Relaxed structures from a DFT study of these cases:
- the reaction Hf(dmae)2* + F* + Hdmae(g) → Hf(dmae)3* + HF(g) (dmae = 2-dimethylaminoethoxide) at a top Hf atom (originally bonded to 6 F; already out on the surface, 6.3 Å from its lattice site) on fluorinated monoclinic HfO2(-111), with 18.3 F per nm²
- the reaction Hf(dmae)3* + F* → Hf vacancy + HfF(dmae)3(g) (dmae = 2-dimethylaminoethoxide) at a top Hf atom (originally bonded to 6 F; already out on the surface, 6.3 Å from its lattice site) on fluorinated monoclinic HfO2(-111), with 18.3 F per nm²
- the reaction Hf* + 4 F* → Hf vacancy + HfF4(g) at a top Hf atom (originally bonded to 6 F; already out on the surface, 6.3 Å from its lattice site) on fluorinated monoclinic HfO2(-111), with 18.3 F per nm²
- the reaction Hf* + 4 F* + 3 Hdmae(g) → Hf vacancy + HfF(dmae)3(g) + 3 HF(g) (dmae = 2-dimethylaminoethoxide) at a top Hf atom (originally bonded to 6 F; already out on the surface, 6.3 Å from its lattice site) on fluorinated monoclinic HfO2(-111), with 18.3 F per nm²
- a top Hf atom (originally bonded to 6 F; already out on the surface, 6.3 Å from its lattice site) carrying 2 dmae (the surface has 2 F fewer; dmae = 2-dimethylaminoethoxide) on fluorinated monoclinic HfO2(-111), with 18.3 F per nm²
- a top Hf atom (originally bonded to 6 F; already out on the surface, 6.3 Å from its lattice site) carrying 3 dmae (the surface has 3 F fewer; dmae = 2-dimethylaminoethoxide) on fluorinated monoclinic HfO2(-111), with 18.3 F per nm²

They can include metastable forms and reference structures, such as a clean host or a free molecule. Learned potentials proposed many of the starting structures, and made any amorphous part.

A slab (C12F45H30Hf36N3O51), relaxed in r2SCAN+rVV10 with the first 48 atoms held:
177
Lattice="11.8704 0 0 -4.9449 11.0328 0 0 0 30" pbc="T T F"
F 9.338 1.95 6.002
F 3.736 5.632 6
F -1.868 9.308 6
F 6.496 1.331 6.55
F 0.893 5.012 6.549
F 7.156 8.689 6.55
F 2.478 2.904 6.79
F 8.741 6.584 6.793
F 3.136 10.257 6.793
F -0.059 2.375 6.91
F 6.208 6.051 6.912
F 0.603 9.726 6.913
F 7.902 3.656 7.112
F 2.297 7.333 7.113
F -3.308 11.009 7.113
F 10.588 0.273 7.436
F 4.982 3.952 7.436
F -0.624 7.63 7.437
O 4.238 0.622 7.831
Hf 9.644 2.478 7.787
O -1.368 4.301 7.831
Hf 4.039 6.155 7.787
O 4.898 7.978 7.832
Hf -1.566 9.832 7.787
Hf 6.326 0.195 8.047
Hf 0.721 3.875 8.045
Hf 6.986 7.552 8.046
Hf 3.796 2.488 8.232
Hf -1.809 6.166 8.234
Hf 4.457 9.844 8.233
F 8.348 0.873 8.5
F 2.743 4.551 8.499
F -2.862 8.229 8.502
Hf 0.484 0.349 8.714
Hf 6.749 4.027 8.713
Hf 1.143 7.705 8.713
F 1.806 2.053 8.871
O 5.873 2.157 8.941
F 8.072 5.729 8.873
O 0.267 5.835 8.941
F 2.467 9.407 8.875
O 6.533 9.512 8.942
O -0.677 2.062 9.205
O 5.588 5.74 9.205
O -0.017 9.419 9.206
O 8.494 3.226 9.455
O 2.889 6.904 9.455
O -2.716 10.583 9.456
O 3.812 2.916 10.169
O -1.791 6.579 10.175
O 4.472 10.263 10.167
O 6.601 0.216 10.485
O 0.998 3.88 10.496
O 7.265 7.55 10.492
O 0.209 0.249 10.816
O 6.479 3.932 10.819
O 0.866 7.602 10.815
Hf 5.496 1.985 11.101
Hf -0.094 5.645 11.095
Hf 6.155 9.33 11.098
O 4.196 0.426 11.24
Hf -0.291 2.309 11.324
O -1.389 4.096 11.291
Hf 5.973 5.988 11.312
O 4.864 7.774 11.263
Hf 0.362 9.681 11.291
O 9.627 1.689 11.526
Hf 8.539 3.48 11.515
O 4.024 5.363 11.542
Hf 2.926 7.15 11.504
Hf -2.682 10.843 11.502
O -1.579 9.038 11.559
Hf 8.365 0.126 11.7
Hf 2.754 3.782 11.728
Hf -2.857 7.463 11.709
O 1.754 1.841 11.991
O 8.036 5.512 12.007
O 2.407 9.214 11.965
O -3.97 9.257 12.341
O 7.243 1.924 12.351
O 1.645 5.577 12.352
O 4.439 2.85 12.645
O -1.173 6.519 12.648
O 5.12 10.226 12.631
O 0.418 10.059 13.338
O -0.292 2.515 13.392
O 6.04 6.287 13.354
O 8.859 3.676 13.648
O 3.266 7.418 13.598
O -2.36 11.029 13.615
O -3.211 7.286 13.838
F 0.797 7.499 13.825
O 3.054 10.983 13.813
O 2.339 3.6 13.854
Hf 1.403 1.756 14.133
F 6.37 3.73 14.127
Hf 7.744 5.412 14.117
Hf 2.131 9.154 14.05
F -4.793 11.006 14.162
F -0.138 4.866 14.317
F 6.142 8.656 14.4
F 5.497 1.36 14.47
Hf 7.648 1.966 14.602
Hf 4.348 3.305 14.633
Hf 1.964 5.634 14.629
Hf -1.128 6.943 14.591
Hf -3.567 9.241 14.565
Hf 5.051 10.65 14.631
O 4.028 5.229 14.779
O -1.519 8.837 14.886
O 9.633 1.506 14.957
Hf -0.742 10.71 15.032
Hf 4.858 7.039 15.054
F 3.201 1.734 15.342
Hf -1.381 3.351 15.278
F -2.4 5.565 15.379
F 3.823 9.16 15.366
F 6.603 5.891 15.71
F 0.988 9.496 15.672
O 0.346 2.155 15.839
F 0.384 6.526 15.871
F 2.777 7.034 15.91
F -2.874 10.643 15.925
O 8.268 3.422 15.997
F 7.286 0.804 16.097
F 7.91 8.262 16.149
F 1.959 4.479 16.175
F 5.922 10.339 16.324
F 5.211 3.136 16.353
F 4.473 0.082 16.874
O -0.992 4.209 16.936
F 5.115 7.462 16.883
H 0.4 0.591 17.172
C 0.415 1.672 17.227
H 6.92 4.238 17.325
C 7.872 3.716 17.372
H 2.558 1.752 17.569
H -0.501 1.998 17.719
H 8.633 4.398 17.742
H 0.573 5.193 17.81
H -0.016 8.891 17.813
H 7.012 1.819 17.884
H 1.692 3.247 17.927
H 3.412 10.993 17.911
C 1.629 2.165 17.99
N -1.26 7.204 17.994
H 0.853 7.362 17.965
H -2.38 8.977 18.025
C -0.413 4.808 18.075
C 7.729 2.524 18.293
H -3.321 7.511 18.304
C -0.017 7.919 18.303
C -2.373 8.003 18.512
N 8.997 1.848 18.571
C -1.263 5.911 18.687
C 8.835 0.414 18.776
H -0.268 4.033 18.834
H -2.297 5.576 18.761
H 4.873 10.988 18.907
H -3.941 10.806 19.032
H 7.278 2.917 19.223
H 2.737 0.073 19.29
N 1.486 1.794 19.396
H 0.071 8.084 19.39
C 1.72 0.37 19.599
H -2.276 8.16 19.6
H 8.228 0.188 19.669
C 9.632 2.426 19.746
H 9.667 3.512 19.658
H -0.909 6.05 19.726
H 10.654 2.056 19.857
H 3.467 2.384 19.928
H 2.211 3.632 20.088
C 2.415 2.567 20.206
H 1.594 0.129 20.656
H 9.07 2.184 20.666
H 2.288 2.303 21.258

A slab (C12F45H30Hf36N3O51), relaxed in r2SCAN+rVV10 with the first 48 atoms held:
177
Lattice="11.8704 0 0 -4.9449 11.0328 0 0 0 30" pbc="T T F"
F 9.338 1.95 6.002
F 3.736 5.632 6
F -1.868 9.308 6
F 6.496 1.331 6.55
F 0.893 5.012 6.549
F 7.156 8.689 6.55
F 2.478 2.904 6.79
F 8.741 6.584 6.793
F 3.136 10.257 6.793
F -0.059 2.375 6.91
F 6.208 6.051 6.912
F 0.603 9.726 6.913
F 7.902 3.656 7.112
F 2.297 7.333 7.113
F -3.308 11.009 7.113
F 10.588 0.273 7.436
F 4.982 3.952 7.436
F -0.624 7.63 7.437
O 4.238 0.622 7.831
Hf 9.644 2.478 7.787
O -1.368 4.301 7.831
Hf 4.039 6.155 7.787
O 4.898 7.978 7.832
Hf -1.566 9.832 7.787
Hf 6.326 0.195 8.047
Hf 0.721 3.875 8.045
Hf 6.986 7.552 8.046
Hf 3.796 2.488 8.232
Hf -1.809 6.166 8.234
Hf 4.457 9.844 8.233
F 8.348 0.873 8.5
F 2.743 4.551 8.499
F -2.862 8.229 8.502
Hf 0.484 0.349 8.714
Hf 6.749 4.027 8.713
Hf 1.143 7.705 8.713
F 1.806 2.053 8.871
O 5.873 2.157 8.941
F 8.072 5.729 8.873
O 0.267 5.835 8.941
F 2.467 9.407 8.875
O 6.533 9.512 8.942
O -0.677 2.062 9.205
O 5.588 5.74 9.205
O -0.017 9.419 9.206
O 8.494 3.226 9.455
O 2.889 6.904 9.455
O -2.716 10.583 9.456
O 3.809 2.924 10.168
O -1.793 6.583 10.176
O 4.473 10.26 10.165
O 6.595 0.21 10.471
O 0.995 3.888 10.492
O 7.27 7.541 10.493
O 0.208 0.247 10.818
O 6.478 3.932 10.819
O 0.871 7.608 10.814
Hf 5.483 1.983 11.098
Hf -0.097 5.651 11.091
Hf 6.173 9.32 11.084
O 4.197 0.421 11.24
Hf -0.295 2.313 11.322
O -1.392 4.096 11.286
Hf 5.977 5.978 11.316
O 4.877 7.772 11.266
Hf 0.362 9.676 11.297
O 9.625 1.68 11.531
Hf 8.536 3.476 11.509
O 4.023 5.367 11.539
Hf 2.93 7.157 11.504
Hf -2.683 10.836 11.514
O -1.572 9.037 11.566
Hf 8.344 0.124 11.681
Hf 2.747 3.797 11.725
Hf -2.863 7.465 11.729
O 1.746 1.857 11.981
O 8.046 5.501 12.023
O 2.414 9.22 11.977
O 7.228 1.91 12.336
O -3.957 9.246 12.334
O 1.644 5.592 12.353
O 4.419 2.849 12.643
O -1.17 6.527 12.643
O 5.102 10.224 12.61
O 0.448 10.055 13.348
O -0.297 2.536 13.396
O 6.024 6.209 13.359
O 2.629 0.047 13.606
O 8.869 3.62 13.626
O 3.308 7.441 13.584
F 0.812 7.51 13.832
O 3.08 10.999 13.824
F 0.181 0.028 13.914
O 2.337 3.63 13.868
O -3.235 7.277 13.862
Hf 1.428 1.773 14.109
F 6.355 3.713 14.088
Hf 7.755 5.367 14.139
Hf 2.165 9.157 14.081
F -0.105 4.889 14.339
F 6.163 8.575 14.27
F 5.499 1.368 14.469
Hf 5.131 10.678 14.542
Hf 7.642 1.959 14.59
Hf 4.344 3.319 14.629
Hf -1.151 6.981 14.569
Hf 1.933 5.66 14.665
Hf -3.653 9.244 14.668
O 3.985 5.24 14.861
O -1.557 8.865 14.874
Hf 4.866 7.029 15.018
Hf -0.743 10.716 15.01
O 9.646 1.488 15.05
Hf -1.365 3.352 15.251
F -2.327 5.509 15.322
F 3.185 1.78 15.369
F 3.938 9.227 15.362
F 6.606 5.908 15.708
F 1.013 9.529 15.684
O 0.357 2.142 15.827
O 8.198 3.531 15.896
F 0.315 6.604 15.895
F 2.715 7.161 15.856
F -2.89 10.671 15.909
F 6.425 10.183 15.986
F 7.286 0.917 16.16
F 1.857 4.559 16.236
F 8.034 8.149 16.215
F 5.201 3.152 16.348
F 4.449 0.112 16.848
F 5.118 7.498 16.842
O -1.078 4.058 16.997
H 1.721 1.353 17.169
C 0.833 1.978 17.207
H 6.816 4.223 17.245
C 7.836 3.857 17.262
H -0.084 8.36 17.517
H 11.16 0.526 17.558
H 1.121 2.966 17.551
H 8.497 4.67 17.554
H -1.731 8.992 17.738
H 8.876 2.13 18.002
H 0.398 6.18 18.013
N -1.546 6.927 18.026
C -0.21 1.316 18.114
H 7.122 2.013 18.149
C -0.995 8.278 18.107
C 7.975 2.701 18.239
C -0.898 4.501 18.33
H 10.907 2.046 18.408
H 8.336 7.484 18.421
H -4.231 9.932 18.381
C -0.55 5.97 18.503
H -2.759 10.88 18.685
H -0.06 3.953 18.773
H -1.795 4.238 18.902
C -2.742 6.888 18.87
H 8.771 5.869 18.998
H -0.751 8.556 19.147
C -3.75 10.613 19.085
N 0.33 0.723 19.325
H 6.629 4.703 19.416
N 8.107 3.212 19.603
H -0.383 6.1 19.591
H 1.852 2.144 19.863
H -2.521 7.286 19.876
H 6.016 3.151 20.029
C 6.873 3.847 20.047
H -3.593 10.081 20.027
C 0.925 1.677 20.239
H 9.411 1.676 20.192
H 7.702 1.331 20.527
C 8.466 2.126 20.503
H 0.207 2.468 20.467
H 7.003 4.211 21.068
H 1.173 1.169 21.173
H 8.585 2.518 21.515

A slab (C12F45H30Hf36N3O51), relaxed in r2SCAN+rVV10 with the first 48 atoms held:
177
Lattice="11.8704 0 0 -4.9449 11.0328 0 0 0 30" pbc="T T F"
F 9.338 1.95 6.002
F 3.736 5.632 6
F -1.868 9.308 6
F 6.496 1.331 6.55
F 0.893 5.012 6.549
F 7.156 8.689 6.55
F 2.478 2.904 6.79
F 8.741 6.584 6.793
F 3.136 10.257 6.793
F -0.059 2.375 6.91
F 6.208 6.051 6.912
F 0.603 9.726 6.913
F 7.902 3.656 7.112
F 2.297 7.333 7.113
F -3.308 11.009 7.113
F 10.588 0.273 7.436
F 4.982 3.952 7.436
F -0.624 7.63 7.437
O 4.238 0.622 7.831
Hf 9.644 2.478 7.787
O -1.368 4.301 7.831
Hf 4.039 6.155 7.787
O 4.898 7.978 7.832
Hf -1.566 9.832 7.787
Hf 6.326 0.195 8.047
Hf 0.721 3.875 8.045
Hf 6.986 7.552 8.046
Hf 3.796 2.488 8.232
Hf -1.809 6.166 8.234
Hf 4.457 9.844 8.233
F 8.348 0.873 8.5
F 2.743 4.551 8.499
F -2.862 8.229 8.502
Hf 0.484 0.349 8.714
Hf 6.749 4.027 8.713
Hf 1.143 7.705 8.713
F 1.806 2.053 8.871
O 5.873 2.157 8.941
F 8.072 5.729 8.873
O 0.267 5.835 8.941
F 2.467 9.407 8.875
O 6.533 9.512 8.942
O -0.677 2.062 9.205
O 5.588 5.74 9.205
O -0.017 9.419 9.206
O 8.494 3.226 9.455
O 2.889 6.904 9.455
O -2.716 10.583 9.456
O 3.81 2.928 10.191
O -1.78 6.576 10.165
O 4.466 10.276 10.162
O 6.59 0.213 10.465
O 1.016 3.877 10.535
O 7.267 7.556 10.453
O 0.219 0.25 10.819
O 6.482 3.935 10.821
O 0.876 7.601 10.824
Hf 5.48 1.991 11.117
Hf -0.071 5.637 11.107
Hf 6.16 9.327 11.073
O 4.875 7.777 11.224
O 4.203 0.423 11.268
Hf -0.28 2.303 11.315
O -1.395 4.098 11.322
Hf 5.968 5.992 11.281
Hf 0.36 9.679 11.301
O 9.591 1.692 11.518
Hf 8.533 3.482 11.51
O 4.032 5.365 11.531
Hf 2.933 7.149 11.524
Hf -2.678 10.84 11.508
O -1.578 9.038 11.555
Hf 8.333 0.123 11.685
Hf -2.854 7.464 11.673
Hf 2.773 3.784 11.792
O 1.847 1.831 11.998
O 8.023 5.551 11.988
O 2.38 9.24 11.988
O 7.201 1.888 12.345
O -3.993 9.229 12.33
O 1.678 5.584 12.378
O -1.172 6.534 12.609
O 5.099 10.225 12.609
O 4.497 2.867 12.736
O -0.273 2.314 13.284
O 5.963 6.234 13.354
O 0.415 10.047 13.379
O 3.413 7.584 13.548
O -2.383 10.947 13.62
O 8.562 3.67 13.652
O -3.216 7.27 13.821
O 3.043 11.01 13.9
O 2.297 3.554 13.962
F 0.815 7.445 13.952
Hf 1.335 1.724 14.114
Hf 7.682 5.46 14.092
Hf 2.122 9.12 14.096
F -4.788 10.932 14.201
F -0.109 4.941 14.283
Hf 7.788 2.026 14.547
F 6.128 8.674 14.52
F 6.355 3.746 14.645
Hf -1.196 6.794 14.563
Hf -3.519 9.211 14.556
Hf 5.042 10.621 14.561
F 5.68 1.366 14.84
Hf 4.306 3.299 14.759
O 3.89 5.237 14.834
Hf 1.787 5.517 14.826
O -1.488 8.75 14.922
O 9.696 1.484 14.983
Hf 4.783 7.017 15.038
Hf -0.756 10.647 15.076
F 3.235 1.625 15.303
F 9.337 5.535 15.46
F 3.834 9.236 15.463
F 6.597 6.019 15.721
F 1.084 9.652 15.741
F 2.59 7.148 15.793
F 0.364 1.995 15.917
F -2.885 10.609 15.921
F 0.156 6.529 16.051
F 7.935 8.327 16.206
F 1.748 4.434 16.387
F 5.923 10.764 16.387
O 8.034 2.377 16.515
F 4.613 3.326 16.65
F 4.923 7.406 16.902
Hf 10.326 1.866 17.024
F -0.599 10.947 16.954
H 6.709 3.738 17.333
H -1.377 5.683 17.543
H 1.739 0.586 17.691
H 5.644 1.551 17.737
C 7.329 2.907 17.669
O -1.436 3.653 17.664
H 8.62 6.547 17.708
H 1.757 2.306 18.131
O 9.405 0.765 18.335
C 6.522 1.811 18.339
C -1.142 4.896 18.256
H 6.912 10.24 18.306
H 7.162 0.932 18.408
H 8.07 3.306 18.36
H -0.061 4.956 18.432
C 1.488 1.303 18.464
H 7.134 6.644 18.623
C 8.218 6.566 18.718
N 0.039 1.252 18.751
H 4.675 9.851 18.975
C 6.56 10.899 19.097
H 4.192 2.918 19.24
H 5.49 4.118 19.167
H -3.276 7.479 19.219
C 5.032 10.858 19.215
H 2.057 1.061 19.369
N 8.567 5.355 19.439
C -1.869 5.172 19.562
N 6.146 2.193 19.699
H 0.17 3.114 19.718
C 5.137 3.241 19.709
H 4.758 0.59 19.949
C -0.214 2.118 19.921
H -1.387 6.07 20.004
H 7.039 10.595 20.037
H 10.589 2.177 20.123
H 9.655 0.061 20.236
H -1.701 4.35 20.26
H 6.431 0.262 20.449
C 5.657 1.03 20.418
H 6.869 5.496 20.642
H 4.933 3.535 20.741
C 7.942 5.333 20.747
H 0.304 1.71 20.797
H 8.09 4.357 21.213
H 5.406 1.313 21.443
H 8.343 6.114 21.42

A slab (C12F45H30Hf36N3O51), relaxed in r2SCAN+rVV10 with the first 48 atoms held:
177
Lattice="11.8704 0 0 -4.9449 11.0328 0 0 0 30" pbc="T T F"
F 9.338 1.95 6.002
F 3.736 5.632 6
F -1.868 9.308 6
F 6.496 1.331 6.55
F 0.893 5.012 6.549
F 7.156 8.689 6.55
F 2.478 2.904 6.79
F 8.741 6.584 6.793
F 3.136 10.257 6.793
F -0.059 2.375 6.91
F 6.208 6.051 6.912
F 0.603 9.726 6.913
F 7.902 3.656 7.112
F 2.297 7.333 7.113
F -3.308 11.009 7.113
F 10.588 0.273 7.436
F 4.982 3.952 7.436
F -0.624 7.63 7.437
O 4.238 0.622 7.831
Hf 9.644 2.478 7.787
O -1.368 4.301 7.831
Hf 4.039 6.155 7.787
O 4.898 7.978 7.832
Hf -1.566 9.832 7.787
Hf 6.326 0.195 8.047
Hf 0.721 3.875 8.045
Hf 6.986 7.552 8.046
Hf 3.796 2.488 8.232
Hf -1.809 6.166 8.234
Hf 4.457 9.844 8.233
F 8.348 0.873 8.5
F 2.743 4.551 8.499
F -2.862 8.229 8.502
Hf 0.484 0.349 8.714
Hf 6.749 4.027 8.713
Hf 1.143 7.705 8.713
F 1.806 2.053 8.871
O 5.873 2.157 8.941
F 8.072 5.729 8.873
O 0.267 5.835 8.941
F 2.467 9.407 8.875
O 6.533 9.512 8.942
O -0.677 2.062 9.205
O 5.588 5.74 9.205
O -0.017 9.419 9.206
O 8.494 3.226 9.455
O 2.889 6.904 9.455
O -2.716 10.583 9.456
O 3.815 2.917 10.17
O -1.794 6.578 10.175
O 4.473 10.255 10.163
O 6.601 0.217 10.49
O 0.992 3.881 10.488
O 7.269 7.543 10.5
O 0.214 0.252 10.812
O 6.481 3.934 10.817
O 0.857 7.597 10.813
Hf 5.497 1.988 11.108
Hf -0.096 5.642 11.095
Hf 6.154 9.329 11.096
O 4.197 0.427 11.241
Hf -0.291 2.309 11.312
O -1.396 4.095 11.297
Hf 5.973 5.986 11.327
O 4.866 7.771 11.268
Hf 0.364 9.677 11.293
O 9.624 1.698 11.52
Hf 8.533 3.483 11.514
O 4.028 5.364 11.549
Hf 2.923 7.151 11.504
Hf -2.678 10.85 11.496
O -1.579 9.036 11.561
Hf 8.373 0.124 11.694
Hf 2.758 3.784 11.728
Hf -2.855 7.455 11.708
O 1.755 1.851 11.983
O 8.031 5.507 12.028
O 2.402 9.198 11.958
O 1.642 5.57 12.343
O -3.967 9.261 12.337
O 7.251 1.935 12.352
O 5.15 10.246 12.617
O 4.441 2.859 12.652
O -1.199 6.486 12.654
O 0.428 10.07 13.337
O -0.292 2.523 13.376
O 6.034 6.284 13.376
O 2.571 0.012 13.608
O 3.272 7.413 13.599
O 8.855 3.712 13.717
F 0.799 7.476 13.799
O 3.065 10.945 13.76
O 2.347 3.61 13.854
O -3.234 7.286 13.853
Hf 1.413 1.779 14.129
F 6.382 3.726 14.136
Hf 2.124 9.141 14.059
Hf 7.756 5.437 14.155
F -4.788 11.025 14.201
F -0.154 4.845 14.333
F 5.477 1.355 14.445
F 6.103 8.669 14.379
Hf -3.546 9.275 14.505
Hf 7.603 1.905 14.619
Hf 1.958 5.638 14.624
Hf -1.146 6.931 14.595
Hf 5.044 10.627 14.635
Hf 4.356 3.3 14.655
O 9.629 1.502 14.84
O 4.018 5.221 14.825
O -1.537 8.84 14.773
Hf -0.733 10.69 15.033
Hf 4.849 7.034 15.059
Hf -1.434 3.319 15.175
F 3.203 1.727 15.346
F 3.807 9.156 15.381
O -2.366 5.569 15.602
F 6.584 5.855 15.742
F 0.918 9.363 15.658
O 0.365 2.236 15.816
F 0.378 6.516 15.861
F 2.77 7.038 15.912
F -2.769 10.604 15.929
F 7.262 0.556 15.958
O 8.142 3.135 16.146
F 7.781 8.426 16.129
F 1.861 4.511 16.165
F 5.265 3.103 16.346
F 5.895 10.442 16.349
F 4.602 0.097 16.844
H 8.449 6.806 16.913
F 5.122 7.48 16.885
C 9.133 5.973 17.016
F -1.288 3.668 17.055
H 1.065 0.834 17.163
C 0.494 1.756 17.208
H 8.596 5.13 17.405
H -0.514 1.504 17.522
C 7.843 3.13 17.576
H 7.004 3.815 17.713
H -0.73 5.677 17.736
N -1.147 7.724 17.725
H 6.65 1.337 17.817
H 2.518 10.275 17.816
C -1.575 6.339 17.902
H 0.918 7.286 17.863
H 0.798 3.744 17.954
H -3.086 8.536 18.018
H 8.726 3.529 18.069
C 1.124 2.735 18.181
N 2.579 2.701 18.206
H 0.47 8.965 18.199
H -1.745 9.663 18.217
N 8.63 0.898 18.342
C 7.507 1.825 18.271
H 2.792 4.786 18.267
C 0.175 7.925 18.331
C -2.074 8.641 18.395
H 2.659 0.626 18.494
H 4.095 9.888 18.521
C 3.24 10.564 18.577
C 3.122 3.905 18.816
H 4.212 3.864 18.781
C 3.056 1.539 18.934
H 4.142 1.485 18.876
H -1.915 6.158 18.94
H 9.96 2.288 19.203
H 0.709 2.482 19.179
H 7.186 2.138 19.287
H 10.413 0.59 19.384
C 9.57 1.284 19.381
H 0.145 7.706 19.41
H -2.077 8.459 19.482
H 2.766 10.446 19.569
H 2.815 4.012 19.873
H 2.752 1.573 19.998
H 9.108 1.265 20.385

A slab (C12F45H30Hf36N3O51), relaxed in r2SCAN+rVV10 with the first 48 atoms held:
177
Lattice="11.8704 0 0 -4.9449 11.0328 0 0 0 30" pbc="T T F"
F 9.338 1.95 6.002
F 3.736 5.632 6
F -1.868 9.308 6
F 6.496 1.331 6.55
F 0.893 5.012 6.549
F 7.156 8.689 6.55
F 2.478 2.904 6.79
F 8.741 6.584 6.793
F 3.136 10.257 6.793
F -0.059 2.375 6.91
F 6.208 6.051 6.912
F 0.603 9.726 6.913
F 7.902 3.656 7.112
F 2.297 7.333 7.113
F -3.308 11.009 7.113
F 10.588 0.273 7.436
F 4.982 3.952 7.436
F -0.624 7.63 7.437
O 4.238 0.622 7.831
Hf 9.644 2.478 7.787
O -1.368 4.301 7.831
Hf 4.039 6.155 7.787
O 4.898 7.978 7.832
Hf -1.566 9.832 7.787
Hf 6.326 0.195 8.047
Hf 0.721 3.875 8.045
Hf 6.986 7.552 8.046
Hf 3.796 2.488 8.232
Hf -1.809 6.166 8.234
Hf 4.457 9.844 8.233
F 8.348 0.873 8.5
F 2.743 4.551 8.499
F -2.862 8.229 8.502
Hf 0.484 0.349 8.714
Hf 6.749 4.027 8.713
Hf 1.143 7.705 8.713
F 1.806 2.053 8.871
O 5.873 2.157 8.941
F 8.072 5.729 8.873
O 0.267 5.835 8.941
F 2.467 9.407 8.875
O 6.533 9.512 8.942
O -0.677 2.062 9.205
O 5.588 5.74 9.205
O -0.017 9.419 9.206
O 8.494 3.226 9.455
O 2.889 6.904 9.455
O -2.716 10.583 9.456
O 3.792 2.908 10.182
O -1.795 6.574 10.182
O 4.484 10.293 10.161
O 6.593 0.195 10.472
O 1.008 3.872 10.52
O 7.27 7.56 10.492
O 0.209 0.254 10.806
O 6.481 3.946 10.814
O 0.879 7.615 10.824
Hf 5.471 1.995 11.105
Hf -0.102 5.661 11.134
Hf 6.167 9.315 11.079
O 4.854 7.784 11.221
O 4.2 0.417 11.262
Hf -0.265 2.309 11.25
O -1.378 4.083 11.304
Hf 5.968 5.998 11.293
Hf 0.361 9.677 11.299
Hf 8.545 3.495 11.514
O 4.02 5.362 11.542
Hf 2.925 7.141 11.5
O -1.579 9.044 11.542
Hf -2.679 10.848 11.506
O 9.661 1.686 11.601
Hf 8.352 0.122 11.687
Hf 2.776 3.77 11.806
Hf -2.828 7.459 11.753
O 1.742 1.834 12.046
O 8.022 5.538 11.998
O 2.424 9.234 11.996
O 7.23 1.9 12.275
O -3.97 9.266 12.333
O 1.641 5.594 12.36
O 5.085 10.174 12.621
O 4.478 2.838 12.684
O -1.153 6.54 12.669
F -0.215 2.579 13.333
O 5.966 6.337 13.329
O 0.427 9.976 13.372
O 8.718 3.646 13.6
O 3.261 7.411 13.586
O -2.299 10.945 13.604
O 8.043 0.03 13.89
O 2.385 3.63 13.928
O -3.248 7.326 13.899
Hf 7.651 5.374 14.075
Hf 2.153 9.148 14.075
Hf 1.456 1.667 14.23
O 0.176 0.056 14.251
F 0.802 7.457 14.286
Hf 7.69 2.104 14.44
O 6.443 3.757 14.508
F -0.022 5.123 14.534
F 6.175 8.705 14.459
Hf -3.532 9.359 14.505
Hf 5.184 10.705 14.536
F 5.66 1.3 14.645
Hf 1.991 5.598 14.662
Hf -1.271 6.825 14.731
Hf 4.5 3.34 14.76
F 9.757 1.601 14.877
O 4.063 5.268 14.9
Hf 4.841 7.086 15.028
O -1.544 8.824 14.978
Hf -0.703 10.662 15.097
F 3.331 1.66 15.22
F 3.934 9.181 15.287
F 9.23 5.465 15.466
F 6.647 6.156 15.692
F 1.166 9.725 15.74
F 0.715 2.269 15.877
F 2.759 7.143 15.911
F -2.815 10.748 15.925
F 7.685 1.952 16.348
F 1.816 4.774 16.363
F 7.711 8.682 16.352
F -0.506 6.794 16.501
F 5.722 10.387 16.523
F 4.765 3.233 16.66
F 4.465 0.067 16.944
O 5.184 7.644 17.022
H 10.949 1.664 17.277
H 4.254 5.793 17.409
H 1.221 0.905 17.64
H 8.501 6.558 17.591
H 6.584 5.381 17.752
C 4.823 6.576 17.923
H -0.072 9.016 18.098
Hf 6.445 9.188 18.108
H 9.611 1.171 18.345
C 10.65 1.5 18.307
H 2.564 8.41 18.281
H 2.688 10.165 18.353
C 6.072 5.963 18.512
C 1.07 0.81 18.713
C 8.395 6.619 18.671
H 4.169 6.986 18.693
H 10.743 2.453 18.841
H 0.543 7.527 18.835
H -2.049 10.714 18.79
N 11.514 0.482 18.933
N 7.006 7.019 19.005
C 0.234 8.551 19.045
C 2.556 9.258 18.97
O -3.692 9.485 18.996
H 8.615 5.638 19.105
H -2.786 7.366 19.054
H 5.574 0.186 19.178
H 1.326 1.774 19.173
H 5.808 5.279 19.325
O 4.965 9.213 19.315
C -3.035 10.702 19.265
H -0.639 8.521 19.703
N 1.307 9.269 19.717
C 3.721 9.13 19.948
C 0.901 10.622 20.063
H -2.886 10.803 20.349
C 11.227 0.474 20.379
H 10.156 0.373 20.532
C 6.897 7.132 20.476
H 3.63 8.17 20.475
H 6.654 0.1 20.59
H 3.645 9.912 20.715
H 0.039 10.583 20.733
H -0.304 1.416 20.829
H 5.865 7.343 20.752
H 7.535 7.946 20.816
H 7.217 6.196 20.947
H 6.784 10.673 20.866
